Formula  Symmetry  Functional  Remark  Enthalpy of mixing ΔH$_{mix}$ from the R3m end members GeS and CdS [meV per atom]
CdGe$_{3}$S$_{4}$  R3m, #160  MACE-MPA-0 (machine-learned potential)  doubtful: the cell and its end members may not have kept one structure  -9.394